DFT results

Crystal; Symmetry; System; Functional; Result
NaMg₂Al₆VSi₆O₃₁B₃H₃; Cm; -; DFT (r2SCAN); volume per atom 9.9 Å3/atom
RuGdSr₂O₆; P2₁/c; (001) slab; DFT (r2SCAN); surface energy γ 1.14 J/m^2
MgCaBaSb₂; Cmc2₁; -; r2SCAN+rVV10; "BTE-calculated LTC along the a axis at 300 K using r2SCAN 2.80 W/(m K); b-axis lattice thermal conductivity at 300 K from the Boltzmann transport equation with r2SCAN 2.02 W/(m K); r2SCAN BTE lattice thermal conductivity along c at 300 K 1.67 W/(m K); mean free path above which phonons carry half of the heat at 300 K (Boltzmann transport, r²SCAN) 28.0 nm; isotopically pure average lattice thermal conductivity at 300 K (r2SCAN, BTE) 2.19 W/(m K); r2SCAN BTE 4ph share of heat-carrying phonon scattering at T = 300 K 9.4 %"
CoLi₄SbO₆; C2; -; r2SCAN+U+rVV10; total magnetic moment per atom 0.00 Bohr magnetons per atom
AsI₇; P4̄2₁m; -; r2SCAN+rVV10; K0 6 GPa
Th3WN6; Cmc21; -; Boltzmann equation in r2SCAN; "relative coherence contribution to the lattice thermal conductivity at 300 K (BTE, r2SCAN) 4.76 %; max-to-min anisotropy ratio of the phonon thermal conductivity at 300 K from r²SCAN BTE calculations 1.71; lowest directional κL at 300 K (r2SCAN, phonon BTE) 3.85 W/(m K); r2SCAN Boltzmann-equation mean phonon linewidth relative to frequency at 300 K 1.53 %; orientation-averaged phonon thermal conductivity at 300 K from r²SCAN Boltzmann transport calculations 5.20 W/(m K); r²SCAN κl,avg at T = 300 K and grain size d = 20 nm 1.79 W/(m K)"
Ti9SnO20; C2/m; -; an independent-particle absorption spectrum (r2SCAN, shifted to HSE06's gap); "calculated energy of the absorption threshold above the fundamental gap 0.55 eV; birefringence at a wavelength of 589 nm 0.204; refractive index at 589 nm 2.47"
Ba₂CuAs₂O₈; C2/m; -; DFT (r2SCAN); min. optical phonon freq. (Γ point) 64 cm-1
Ga₃PtSc₄; Im3̄m; -; DFT (r2SCAN); calculated band gap Eg 0.00 eV
Al₂GeO₅; Cmcm; -; r2SCANh; "optical permittivity ε_opt 3.09; min. optical phonon freq. (Γ point) 164 cm-1; highest phonon frequency at Γ with the non-analytical term correction 968 cm-1"
Ca2Si5N8; Cc; -; r2SCAN, static, by perturbation theory; "largest zero-frequency second-harmonic coefficient d for co-polarized fields 1.14 pm/V; powder average of the second-order non-linear coefficient d at zero frequency 0.716 pm/V"
LaCrTeO6; P-31c; -; r2SCAN+U; "Λ50 (r2SCAN+U phonon BTE, 300 K) 25.2 nm; Γ_4ph/Γ_total of heat-carrying phonons at 300 K (r2SCAN+U, BTE) 4.0 %; gain in phonon thermal conductivity at 300 K with a single isotope per element (r2SCAN with a Hubbard U) 0.7 %"